Calculated properties

FeCoSi in C2/m, monoclinic, (010)-oriented surface | r²SCAN | γ_surf 2.09 J m-2
chromium dinitride in P63/mmc, hexagonal, (10-12)-oriented surface, spin polarisation off | r²SCAN | γ_surf 2.67 J m-2
Tm3Au3Sb4 in I-43d, (110) surface | r²SCAN (remark: may be polar) | γ_surf 0.97 J m-2
Ca2AuTaO6 in P21/m, monoclinic, (10-1)-oriented surface | r²SCAN | γ_surf 1.20 J m-2